| Formula | Symmetry | Functional | κ_L,avg (300 K, isotopically pure, BTE, HSE06) [W m-1 K-1] |
|---|---|---|---|
| rhombohedral AlSSi | R-3m | HSE06+D3 | 29.14 |